DFT results

Within DFT (r2SCAN), calcium tin telluride (CaSn₃Te₄) (I4₁32) is found to have a net moment of 0.0 μB per atom. magnesium cadmium indium selenide (Mg₆Cd₂InSe₉) (P1) was studied in HSEsol, where its energy of formation equals -1.1 eV per atom. Within r2SCAN+rVV10, Cs2La2S3 (P-6m2) is found to have an energy of formation of -1.9 eV per atom. Within DFT (r2SCAN), Au₂Hg₂InPd₉Sb₂ (Amm2) is found to have a density of 12.30 g/cm³, an energy above competing phases of 57 meV/atom, a cohesive energy of 3.58 eV/atom and a states at Fermi level of 0.29 per eV per atom. Within r2SCAN+rVV10, AlF₂H₅N₂ (Pc) is found to have an energy of formation of -1.4 eV per atom. Within r2SCAN+rVV10, NbS₄Sb (Cmm2) is found to have an energy of formation of -0.5 eV per atom. Within DFT (PBEsol), NaTa2In (P4/nmm) is found to have a shear modulus of 20 GPa and a Young's modulus of 52 GPa. intermetallic LiLa₄Zn₃ (I4/mmm) was studied in DFT (r2SCAN), where its energy of formation equals -0.2 eV per atom. Within r2SCAN+rVV10, intermetallic RhBi₃ (Im3̄) is found to have a shear modulus of 41 GPa and a Young's modulus of 106 GPa. cesium zirconium nitride (CsZr₂N₃) (P3̄m1) was studied in DFT (r2SCAN), where its computed least direct gap equals 2.05 eV. Within DFT (r2SCAN), a dilute Cr impurity in niobium chromium carbide (Nb₁₅CrC₁₆) (Im3̄m) is found to have a heat of solution of the dopant of 0.45 eV, a heat of solution of the dopant at saturation of 0.45 eV, a change of volume by one atom of the dopant of -3.0 Å³ and a binding energy of the dopant with a vacancy of 0.19 eV. mercury molybdenum oxide (Hg₂Mo₂O₇) (P1̄) was studied in r2SCAN+rVV10, where its computed band gap equals 2.2 eV.